compound & case & functional & remark & result \\
\hline
H/4H-SiC(000-1) at a coverage of one H on every surface C site & etch step (*Si)3CH + NF2(g) → (*Si)3C• + NHF2(g) (NF2• taking H), A_cell = 0.98 nm² & HSE06-D3(BJ)//r2SCAN+rVV10 with a CCSD(T) cluster correction & this method missed its lab check on barriers; on the hexagonally stacked one of this polytype's two terraces; semilocal DFT tends to lower or remove radicals' barriers & ΔETS vs. isolated reactants 0.89 eV \\
a-ZrSiO₄ & reaction Zr-O + NH3 → Zr-NH2 + H-O of one molecule with one Zr-O bond, single typical site: bond length 1.99 Å, Zr under attack with 6 O neighbors, departing O with 3 Zr neighbors and angles to the bond of 107° and 119° & rev-vdW-DF2 on r2SCAN+rVV10 geometries & barely checked against measurements; a learned potential made the glass; other bonds change too; probably about 0.2 eV too low, to judge by coupled cluster on molecules; the search is unsure in glasses with a metal; the attacked bond doesn't fully break & energy of the transition state with respect to the separated reactants (free molecule and glass) 2.06 eV; energy barrier relative to the most stable pre-reaction complex at the bond 1.71 eV \\